* PbGe₇O₁₆ (Cmmm), carriers: electrons: hybrid DFT (HSE06) min[E_CB2(k) − E_CB1(k)] for k near the CBM (HSE06) 2.25 eV, minimum vertical separation between the two lowest conduction bands near the CBM (HSE06, up to 5 eV) 2.25 eV
* HgGa2O4 (Fd-3m): hybrid DFT (HSE06) (remark: or more) min[E_CB2(k) − E_CB1(k)] for k near the CBM (HSE06) 3 eV